Computed values

With transition-state theory on RPBE with r²SCAN+rVV10's prefactor, we obtain for one adsorbed F atom on an Rh(100) substrate (remark: the same calculation in r2SCAN+rVV10 missed its lab check on barriers) a rate per path of hopping in the easiest direction (25 °C) of 6.6e+09 s⁻¹, a rate per path of hopping in the easiest direction (100 °C) of 2.6e+10 s⁻¹, a rate per path of hopping in the easiest direction (250 °C) of 1.3e+11 s⁻¹ and a rate per path of hopping in the easiest direction (400 °C) of 3.2e+11 s⁻¹. Calculations on a single Au adatom on Ti(0001) under 3% of biaxial tension with transition-state theory on PBEsol (remark: not checked against measurements) yield a rate per path of hopping in the easiest direction (25 °C) of 1.5e+10 s⁻¹ and a rate per path of hopping in the easiest direction (100 °C) of 3.9e+10 s⁻¹. Calculations on a single F adatom on bare InAs(110) with transition-state theory on r²SCAN+rVV10 (remark: this method missed its lab check on barriers; the prefactor is assumed, and may be tenfold off) yield a rate per path of hopping in the easiest direction (25 °C) of 2.9e+07 s⁻¹, a rate per path of hopping in the easiest direction (100 °C) of 4.3e+08 s⁻¹, a rate per path of hopping in the easiest direction (250 °C) of 1e+10 s⁻¹ and a rate per path of hopping in the easiest direction (400 °C) of 6.1e+10 s⁻¹. With transition-state theory on HSE06//r²SCAN+rVV10 with r²SCAN+rVV10's prefactor, we obtain for one Ti adatom on a single-layer h-BN sheet (remark: the same calculation in r2SCAN+rVV10 missed its lab check on barriers) a rate per path of hopping in the easiest direction (25 °C) of 9.8e+09 s⁻¹, a rate per path of hopping in the easiest direction (100 °C) of 3.4e+10 s⁻¹ and a rate per path of hopping in the easiest direction (250 °C) of 1.5e+11 s⁻¹. With transition-state theory on r²SCAN+rVV10, we obtain for one adsorbed Ni atom on an Mg(0001) substrate (remark: this method missed its lab check on barriers; the adatom is metastable, as it's lower once it enters or rearranges the surface; only a scale, as the barrier is under 3 kT) a rate per path of hopping in the easiest direction (100 °C) of 2.2e+11 s⁻¹, a rate per path of hopping in the easiest direction (250 °C) of 4.5e+11 s⁻¹ and a rate per path of hopping in the easiest direction (400 °C) of 6.6e+11 s⁻¹. Calculations on a single Pt adatom on Zn(0001) with transition-state theory on RPBE (remark: the same calculation in r2SCAN+rVV10 missed its lab check on barriers; the adatom is metastable, as it's lower once it enters or rearranges the surface; the prefactor is assumed, and may be tenfold off; only a scale, as the barrier is under 3 kT) yield a rate per path of hopping in the easiest direction (400 °C) of 8e+11 s⁻¹. Calculations on a single F adatom on Hf(0001) with transition-state theory on r²SCAN+rVV10 with PBEsol's prefactor (remark: this method missed its lab check on barriers; the program warned about an electronic state; the slab's magnetism may be an artefact) yield a rate per path of hopping in the easiest direction (25 °C) of 38000 s⁻¹, a rate per path of hopping in the easiest direction (100 °C) of 1.6e+06 s⁻¹, a rate per path of hopping in the easiest direction (250 °C) of 1.1e+08 s⁻¹ and a rate per path of hopping in the easiest direction (400 °C) of 1.2e+09 s⁻¹. Calculations on a single Mo adatom on Ru(0001) with a quarter monolayer of I with transition-state theory on r²SCAN+rVV10 (remark: not checked against measurements; the search for paths was incomplete; the slab's magnetism may be an artefact; the added element's arrangement is assumed) yield a rate per path of hopping in the easiest direction (25 °C) of 1100 s⁻¹, a rate per path of hopping in the easiest direction (100 °C) of 86000 s⁻¹, a rate per path of hopping in the easiest direction (250 °C) of 1.3e+07 s⁻¹ and a rate per path of hopping in the easiest direction (400 °C) of 2.1e+08 s⁻¹. Calculations on a single Bi adatom on Au(111) with transition-state theory on PBEsol with r²SCAN+rVV10's prefactor (remark: the same calculation in r2SCAN+rVV10 missed its lab check on barriers) yield a rate per path of hopping in the easiest direction (25 °C) of 3.2e+09 s⁻¹, a rate per path of hopping in the easiest direction (100 °C) of 1.1e+10 s⁻¹ and a rate per path of hopping in the easiest direction (250 °C) of 4.8e+10 s⁻¹. Calculations on a single Co adatom on fcc Co(111) with transition-state theory on RPBE (remark: the same calculation in r2SCAN+rVV10 missed its lab check on barriers; only a scale, as the barrier is under 3 kT) yield a rate per path of hopping in the easiest direction (250 °C) of 1.5e+11 s⁻¹ and a rate per path of hopping in the easiest direction (400 °C) of 2.9e+11 s⁻¹. With transition-state theory on RPBE with rev-vdW-DF2's prefactor, we obtain for an isolated Ge adatom on the clean (001) surface of tetragonal β-Mo2N-type W2N (remark: the same calculation in r2SCAN+rVV10 missed its lab check on barriers; the surface is metastable, as it has a lower form) a rate per path of hopping in the easiest direction (25 °C) of 2e-11 s⁻¹, a rate per path of hopping in the easiest direction (100 °C) of 9.7e-07 s⁻¹, a rate per path of hopping in the easiest direction (250 °C) of 0.22 s⁻¹ and a rate per path of hopping in the easiest direction (400 °C) of 200 s⁻¹. Calculations on an isolated Si atom adsorbed on the basal plane of single-layer 1T-SnS2 with transition-state theory on HSE06//r²SCAN+rVV10 with r²SCAN+rVV10's prefactor (remark: the same calculation in r2SCAN+rVV10 missed its lab check on barriers; may depend on the cell and k-mesh) yield a rate per path of hopping in the easiest direction (25 °C) of 9e+06 s⁻¹, a rate per path of hopping in the easiest direction (100 °C) of 1.3e+08 s⁻¹, a rate per path of hopping in the easiest direction (250 °C) of 2.8e+09 s⁻¹ and a rate per path of hopping in the easiest direction (400 °C) of 1.6e+10 s⁻¹. Calculations on one adsorbed Re atom on an Cu(100) substrate with transition-state theory on PBEsol with r²SCAN+rVV10's prefactor (remark: the same calculation in r2SCAN+rVV10 missed its lab check on barriers; functionals disagree on its spin) yield a rate per path of hopping in the easiest direction (25 °C) of 0.0014 s⁻¹, a rate per path of hopping in the easiest direction (100 °C) of 1.6 s⁻¹, a rate per path of hopping in the easiest direction (250 °C) of 5000 s⁻¹ and a rate per path of hopping in the easiest direction (400 °C) of 430000 s⁻¹. With transition-state theory on HSE06//r²SCAN+rVV10 with r²SCAN+rVV10's prefactor, we obtain for Na adatom on clean anatase-TiO2(101), single-adatom limit (remark: the same calculation in r2SCAN+rVV10 missed its lab check on barriers; the program warned about an electronic state) a rate per path of hopping in the easiest direction (25 °C) of 240 s⁻¹, a rate per path of hopping in the easiest direction (100 °C) of 27000 s⁻¹, a rate per path of hopping in the easiest direction (250 °C) of 5.8e+06 s⁻¹ and a rate per path of hopping in the easiest direction (400 °C) of 1.1e+08 s⁻¹. Calculations on one Zn atom adsorbed on clean p(2×2)-reconstructed Ge(100) with asymmetric dimers with transition-state theory on HSE06//r²SCAN+rVV10 with r²SCAN+rVV10's prefactor (remark: the same calculation in r2SCAN+rVV10 missed its lab check on barriers) yield a rate per path of hopping in the easiest direction (25 °C) of 50000 s⁻¹, a rate per path of hopping in the easiest direction (100 °C) of 1.9e+06 s⁻¹, a rate per path of hopping in the easiest direction (250 °C) of 1.2e+08 s⁻¹ and a rate per path of hopping in the easiest direction (400 °C) of 1.2e+09 s⁻¹. With transition-state theory on RPBE, we obtain for a single Ir adatom on bare ZrN(100) (remark: the same calculation in r2SCAN+rVV10 missed its lab check on barriers; the program warned about an electronic state; the prefactor is assumed, and may be tenfold off) a rate per path of hopping in the easiest direction (25 °C) of 350 s⁻¹, a rate per path of hopping in the easiest direction (100 °C) of 51000 s⁻¹, a rate per path of hopping in the easiest direction (250 °C) of 1.6e+07 s⁻¹ and a rate per path of hopping in the easiest direction (400 °C) of 4.1e+08 s⁻¹. With transition-state theory on r²SCAN+rVV10, we obtain for an isolated S atom adsorbed on the basal plane of single-layer 1T-PtS2 (remark: this method missed its lab check on barriers; the program warned about an electronic state; the prefactor is assumed, and may be tenfold off) a rate per path of hopping in the easiest direction (25 °C) of 3.2e-12 s⁻¹, a rate per path of hopping in the easiest direction (100 °C) of 3e-07 s⁻¹, a rate per path of hopping in the easiest direction (250 °C) of 0.16 s⁻¹ and a rate per path of hopping in the easiest direction (400 °C) of 240 s⁻¹. Calculations on an isolated Si atom adsorbed on the basal plane of single-layer 1T-HfSe2 with transition-state theory on HSE06//r²SCAN+rVV10 with r²SCAN+rVV10's prefactor (remark: the same calculation in r2SCAN+rVV10 missed its lab check on barriers; the program warned about an electronic state; may depend on the cell and k-mesh) yield a rate per path of hopping in the easiest direction (25 °C) of 1100 s⁻¹, a rate per path of hopping in the easiest direction (100 °C) of 96000 s⁻¹, a rate per path of hopping in the easiest direction (250 °C) of 1.6e+07 s⁻¹ and a rate per path of hopping in the easiest direction (400 °C) of 2.8e+08 s⁻¹. Calculations on an individual Cl atom on an uncovered NiAl(110) substrate with transition-state theory on rev-vdW-DF2 with r²SCAN+rVV10's prefactor (remark: the same calculation in r2SCAN+rVV10 missed its lab check on barriers; only a scale, as the barrier is under 3 kT) yield a rate per path of hopping in the easiest direction (25 °C) of 1.4e+12 s⁻¹, a rate per path of hopping in the easiest direction (100 °C) of 1.5e+12 s⁻¹, a rate per path of hopping in the easiest direction (250 °C) of 1.8e+12 s⁻¹ and a rate per path of hopping in the easiest direction (400 °C) of 1.9e+12 s⁻¹. With transition-state theory on r²SCAN+rVV10, we obtain for a single Ge atom adsorbed on monolayer MoSe2 (remark: this method missed its lab check on barriers; functionals disagree on its spin) a rate per path of hopping in the easiest direction (25 °C) of 1.1e+08 s⁻¹, a rate per path of hopping in the easiest direction (100 °C) of 6.1e+08 s⁻¹, a rate per path of hopping in the easiest direction (250 °C) of 4.1e+09 s⁻¹ and a rate per path of hopping in the easiest direction (400 °C) of 1.2e+10 s⁻¹. Calculations on Au/Ir(111) (single adatom, 3% biaxial tensile strain) with transition-state theory on r²SCAN+rVV10 (remark: not checked against measurements; the program warned about an electronic state) yield a rate per path of hopping in the easiest direction (25 °C) of 7.1e+08 s⁻¹, a rate per path of hopping in the easiest direction (100 °C) of 3.2e+09 s⁻¹, a rate per path of hopping in the easiest direction (250 °C) of 1.8e+10 s⁻¹ and a rate per path of hopping in the easiest direction (400 °C) of 4.6e+10 s⁻¹. With transition-state theory on rev-vdW-DF2 with r²SCAN+rVV10's prefactor, we obtain for an individual O atom on an uncovered GaAs(110) substrate (remark: the same calculation in r2SCAN+rVV10 missed its lab check on barriers; the saddle lies beneath the surface) a rate per path of hopping in the easiest direction (25 °C) of 1e-15 s⁻¹, a rate per path of hopping in the easiest direction (100 °C) of 4.1e-10 s⁻¹, a rate per path of hopping in the easiest direction (250 °C) of 0.0010 s⁻¹ and a rate per path of hopping in the easiest direction (400 °C) of 3.7 s⁻¹. Calculations on a vanadium adatom on tungsten (110) with transition-state theory on RPBE with r²SCAN+rVV10's prefactor (remark: the same calculation in r2SCAN+rVV10 missed its lab check on barriers; functionals disagree on its spin) yield a rate per path of hopping in the easiest direction (25 °C) of 1000 s⁻¹, a rate per path of hopping in the easiest direction (100 °C) of 84000 s⁻¹, a rate per path of hopping in the easiest direction (250 °C) of 1.3e+07 s⁻¹ and a rate per path of hopping in the easiest direction (400 °C) of 2.1e+08 s⁻¹. With transition-state theory on r²SCAN+rVV10, we obtain for one W adatom on the Al(111) surface biaxially compressed by 3% (remark: not checked against measurements; a lower site may have been missed; the adatom is metastable, as it's lower once it enters or rearranges the surface; the prefactor is assumed, and may be tenfold off) a rate per path of hopping in the easiest direction (25 °C) of 3500 s⁻¹, a rate per path of hopping in the easiest direction (100 °C) of 320000 s⁻¹, a rate per path of hopping in the easiest direction (250 °C) of 5.9e+07 s⁻¹ and a rate per path of hopping in the easiest direction (400 °C) of 1.1e+09 s⁻¹. With transition-state theory on r²SCAN+rVV10, we obtain for a single Pb atom adsorbed on monolayer WS2 (remark: this method missed its lab check on barriers) a rate per path of hopping in the easiest direction (25 °C) of 1.7e+07 s⁻¹, a rate per path of hopping in the easiest direction (100 °C) of 1.4e+08 s⁻¹, a rate per path of hopping in the easiest direction (250 °C) of 1.5e+09 s⁻¹ and a rate per path of hopping in the easiest direction (400 °C) of 5.5e+09 s⁻¹. Calculations on one adsorbed Au atom on an Mo(100) substrate with transition-state theory on RPBE with PBEsol's prefactor (remark: the same calculation in r2SCAN+rVV10 missed its lab check on barriers) yield a rate per path of hopping in the easiest direction (25 °C) of 4e+06 s⁻¹, a rate per path of hopping in the easiest direction (100 °C) of 5.1e+07 s⁻¹, a rate per path of hopping in the easiest direction (250 °C) of 9.4e+08 s⁻¹ and a rate per path of hopping in the easiest direction (400 °C) of 4.7e+09 s⁻¹. With transition-state theory on RPBE with r²SCAN+rVV10's prefactor, we obtain for an adsorbed Co monomer on a pseudomorphic Ru double layer on Pt(111) (remark: not checked against measurements; the added element's arrangement is assumed) a rate per path of hopping in the easiest direction (25 °C) of 3.7e+07 s⁻¹, a rate per path of hopping in the easiest direction (100 °C) of 3.7e+08 s⁻¹, a rate per path of hopping in the easiest direction (250 °C) of 5.2e+09 s⁻¹ and a rate per path of hopping in the easiest direction (400 °C) of 2.2e+10 s⁻¹. With transition-state theory on PBEsol with r²SCAN+rVV10's prefactor, we obtain for Au/Ag(111) (single adatom, 1.5% biaxial tensile strain) (remark: not checked against measurements) a rate per path of hopping in the easiest direction (25 °C) of 3e+10 s⁻¹. With transition-state theory on RPBE with r²SCAN+rVV10's prefactor, we obtain for a single Mn adatom on bare TaC(100) (remark: the same calculation in r2SCAN+rVV10 missed its lab check on barriers) a rate per path of hopping in the easiest direction (25 °C) of 8.5e+08 s⁻¹, a rate per path of hopping in the easiest direction (100 °C) of 3.3e+09 s⁻¹, a rate per path of hopping in the easiest direction (250 °C) of 1.6e+10 s⁻¹ and a rate per path of hopping in the easiest direction (400 °C) of 3.8e+10 s⁻¹. Calculations on a lone Pt adatom on biaxially stretched graphene (1.5% tensile strain) with transition-state theory on rev-vdW-DF2 with r²SCAN+rVV10's prefactor (remark: the same calculation in r2SCAN+rVV10 missed its lab check on barriers) yield a rate per path of hopping in the easiest direction (25 °C) of 5.2e+09 s⁻¹, a rate per path of hopping in the easiest direction (100 °C) of 1.7e+10 s⁻¹ and a rate per path of hopping in the easiest direction (250 °C) of 6.8e+10 s⁻¹. With transition-state theory on rev-vdW-DF2, we obtain for a lone zinc adatom on otherwise adsorbate-free β-Mo2N(001) (remark: the same calculation in r2SCAN+rVV10 missed its lab check on barriers) a rate per path of hopping in the easiest direction (25 °C) of 350 s⁻¹, a rate per path of hopping in the easiest direction (100 °C) of 52000 s⁻¹, a rate per path of hopping in the easiest direction (250 °C) of 1.5e+07 s⁻¹ and a rate per path of hopping in the easiest direction (400 °C) of 3.7e+08 s⁻¹. Calculations on a single S adatom on bare CoSi2(111), ending in a Si-Co-Si trilayer with transition-state theory on r²SCAN+rVV10 (remark: this method missed its lab check on barriers) yield a rate per path of hopping in the easiest direction (25 °C) of 2.8e+08 s⁻¹, a rate per path of hopping in the easiest direction (100 °C) of 1.9e+09 s⁻¹, a rate per path of hopping in the easiest direction (250 °C) of 1.6e+10 s⁻¹ and a rate per path of hopping in the easiest direction (400 °C) of 5.4e+10 s⁻¹.